| Formula | Functional | Valence band offset Ev(XeF4) − Ev(SrMoO4) [eV] | Conduction band offset Ec(XeF4) − Ec(SrMoO4) [eV] |
|---|---|---|---|
| tetragonal strontium molybdate (001) with a monoclinic xenon tetrafluoride (10-2) overlayer | r²SCAN+rVV10 with HSE06 band edges | -0.83 | -1.37 |